DFT results

GGA-PBEsol run on CdZnSiO4 [P2/m, No. 10] finished: average distance from Cd to its 7 nearest neighbors = 2.358 angstrom
GGA-PBEsol run on CdSnBeSe3 [P21/m, No. 11] finished: average distance from Cd to its 7 nearest neighbors = 3.084 angstrom